Computed values

* orthorhombic ScPdGa in Pnma, #62, (001) slab, 7.5 Å film: DFT-r2SCAN surface energy 1.85 J/m²